Computed values

Ca2ZnAl (Amm2) by r²SCAN → interband ε2 (0.5 eV) 42, interband ε2 (0.75 eV) 40, interband ε2 (1 eV) 33, interband ε2 (1.25 eV) 31, interband ε2 (1.5 eV) 20, interband ε2 (2 eV) 9.5